CsRbAgCl₄ (Cmcm, orthorhombic); r2SCAN+rVV10; ε2^inter(3 eV): 0.26; ε2^inter(5 eV): 0.01
Na₂TbDyTe₄ (P2/m, monoclinic); r2SCAN+rVV10; me*: 0.45 m0
Y3RhO6 (R-3); r2SCAN shifted to the HSE06 gap; long-wavelength refractive index: 2.03; electronic contribution to the dielectric constant: 4.13; index of refraction n for 589 nm light: 2.08; long-wavelength birefringence: 0.044; birefringence Δn at 589 nm: 0.049; Vd: 31
Ag₃NpI₂Cl₆ (C2/m, monoclinic); HSE06; calculated bandgap Eg for a single spin orientation: 3.26 eV